{"formula": "OH-terminated α-cristobalite SiO2(101) with 4.9 single Si-OH groups per nm²", "case": "band of the bend of CH bonded to two C (the 4th highest in wavenumber of 8 such; 2 modes per cell) at the reacting site after the step O-H* + SiPh(OMe)3 → O-SiPh(OMe)2* + MeOH, 1.6 nm² supercell", "xc": "r²SCAN+rVV10", "remark": "not checked against measurements; the product may have lower forms", "infrared intensity (per cell, field normal to the surface) [km/mol]": 0.1}